Cu2YSi2 (I4/mmm) by DFT-r2SCAN => formation energy per atom -0.63 eV atom⁻¹
tetragonal NbYO4 by DFT-r2SCAN => formation energy per atom -3.46 eV atom⁻¹
Ni3LaSrAs3O (P4/nmm) by DFT-PBEsol => formation energy per atom -1.24 eV atom⁻¹
MgLi2SbH (P4/mmm) by DFT-HSE06 => formation energy per atom -0.53 eV atom⁻¹
Nb2CN (R-3m) by DFT-r2SCAN => formation energy per atom -0.92 eV atom⁻¹
KNaO2C2N2 (R3m) by DFT-r2SCAN => formation energy per atom -1.04 eV atom⁻¹
SnAsBr (P3m1) by r2SCAN+rVV10 => formation energy per atom -0.23 eV atom⁻¹
rhombohedral TiBaO3 (R3m) by DFT-HSE06 => formation energy per atom -3.23 eV atom⁻¹ [experimental value: TiBaO3 (P4mm): formation enthalpy = -1659.8 kJ/mol (298 K)]
SrBaO2 (Pmmn) by DFT-HSE06 => formation energy per atom -2.64 eV atom⁻¹
ZnKP3O9 (P-6c2) by DFT-r2SCAN => formation energy per atom -2.31 eV atom⁻¹
AuLaSb2 (P4/nmm) by DFT-PBEsol => formation energy per atom -0.81 eV atom⁻¹
Re6NdSi2 (P4/mmm) by DFT-r2SCAN => formation energy per atom -0.32 eV atom⁻¹
Ga2O3 (Ia-3) by DFT-r2SCAN => formation energy per atom -2.05 eV atom⁻¹ [experimental value: Ga2O3 (C2/m): formation enthalpy = -2.2459 eV/atom (298 K)]
ZnNi(CN)4 (P4/nmm) by DFT-r2SCAN => formation energy per atom 0.19 eV atom⁻¹
TaOCl2 (C2/m) by DFT-r2SCAN => formation energy per atom -2.11 eV atom⁻¹ [experimental value: TaOCl2 (phase not stated): formation enthalpy = -188 kcal/mol (298 K)]
LiCuGe2Te3 (R3m) by DFT-PBE => formation energy per atom -0.22 eV atom⁻¹